Calculated properties

formula	symmetry	functional	remark	highest Γ-point phonon frequency [cm⁻¹]
cubic Pd2Ni6N	Fm-3m	SevenNet-l3i5 (machine-learned potential)	without LO-TO splitting	518